Formula & System & Functional & Remark & Result \\
\hline
molybdenum (321) substrate carrying an adsorbed layer of atomic silicon & 1.11 nm² surface supercell & r²SCAN+rVV10//rev-vdW-DF2 & - & average formation energy per adsorbate at a coverage of 13.5 nm⁻², relative to gas-phase SiH$_{4}$ and H$_{2}$ -1.11 eV; average formation energy per adsorbate at a coverage of 16.2 nm⁻², relative to gas-phase SiH$_{4}$ and H$_{2}$ -0.96 eV \\
OH overlayer on tetragonal MoSi$_{2}$(112) with Si termination & 1.24 nm² surface supercell & r²SCAN+rVV10//rev-vdW-DF2 & not checked against measurements; the surface itself rearranges; at best metastable in rev-vdW-DF2 & average formation energy per adsorbate at a coverage of 14.5 nm⁻², relative to gas-phase H$_{2}$O and H$_{2}$ -1.10 eV; average formation energy per adsorbate at a coverage of 19.4 nm⁻², relative to gas-phase H$_{2}$O and H$_{2}$ -0.93 eV \\
atomic hydrogen adsorbed as a layer on Si-terminated CoSi$_{2}$(111) & 1.12 nm² surface supercell & optB88-vdW//rev-vdW-DF2 & not checked against measurements & ΔE$_{f}$ per adsorbate at 21.5 nm^-2 vs. H$_{2}$(g), mean -0.06 eV; ΔE$_{f}$ per adsorbate at 23.3 nm^-2 vs. H$_{2}$(g), mean 0.00 eV \\
CH$_{3}$O/PtSi(011), Si-terminated (axes b < a < c) & 1.58 nm² surface supercell & rev-vdW-DF2 & not checked against measurements; the surface itself rearranges; at best metastable in rev-vdW-DF2; may be far too high, as forms that rebuild the surface were set aside & average formation energy per adsorbate at a coverage of 8.9 nm⁻², relative to gas-phase CH$_{4}$, H$_{2}$O and H$_{2}$ 0.18 eV \\